First-principles data

With DFT (r2SCAN), we obtain for (La,Ce):ZrO$_{2}$, tetragonal P42/nmc, 6.25% La plus 3.12% Ce cation-site substitution with compensating vacancies on 1.56% of O sites (stress-free, one quasi-random Zr29La2CeO63 cell) (remark: not checked against measurements; the tetragonal cell is distorted, and is tetragonal only on average) a mean optical permittivity of 5.08.